DFT results

r²SCAN gives AlBN2 (P-4m2) (+1% equibiaxial strain in (001)) a frequency of the lowest Γ-point optical mode (negative values denote imaginary frequencies) of 254.7 cm-1, an isotropic average of the lattice thermal conductivity tensor at 300 K of 101.5 W/m·K, an in-plane (⊥ c) lattice thermal conductivity at 300 K of 116.4 W/m·K, a c-axis lattice thermal conductivity at 300 K of 71.62 W/m·K and an average κL at 300 K (isotopically pure) of 104.4 W/m·K.

r²SCAN gives ordered LiGe0.5Si0.5S2 (Fmm2) a frequency of the lowest Γ-point optical mode (negative values denote imaginary frequencies) of 59.14 cm-1, an average high-frequency dielectric constant of 6.046 and a polarization-averaged long-wavelength refractive index of 2.459.

HSE06+D3(BJ) predicts that oxygen (P4_2/mnm) has a cell volume per atom of 21 A^3/atom.

r2SCAN+D3(BJ) gives CaAg2InS4 (I-42m) a density of states within about 0.2 eV of the Fermi energy of 0.153 states/eV per atom.

GGA-PBEsol gives rutile vanadium(IV) oxide (P4_2/mnm) (-0.75% equibiaxial strain in (110)) a net magnetic moment μ of 0.3 Bohr magnetons per atom.

MACE-MPA-0 (machine-learned potential) predicts that Ba2IrCu (Amm2) has a cell volume per atom of 30 A^3/atom.

vdW-DF2 predicts that Ba2Ga (I4/mmm) has a density of states within about 0.2 eV of the Fermi energy of 0.808 states/eV per atom and a mean magnitude of the group velocity on the Fermi surface of 4.395 10⁵ m/s.

GGA-PBEsol predicts that Pb2Sn2SeS2Te (Cm) has a polycrystalline shear modulus in the Voigt-Reuss-Hill approximation of 27.39 GPa, a Young's modulus (Voigt–Reuss–Hill average) of 69.28 GPa, a maximum zone-centre vibrational frequency of the computational cell of 187.8 cm-1, an enthalpy of mixing ΔH_mix from the Cm end members Pb2Sn2S3Te and Pb2Sn2Se3Te of -1.434 meV/atom, a Poisson's ratio (Hill) of 0.265 and a longitudinal sound velocity vl (polycrystalline) of 3.484 km/s.